First-principles data

[r²SCAN+D3(BJ)] Sn2STeSe2 in Cm: average distance from the Sn site to its 4 nearest neighbors = 2.574 Å
[HSE06] Mg2SnHg3Se3Te3 in Cm, monoclinic: average distance from the Sn site to its 4 nearest neighbors = 2.969 Å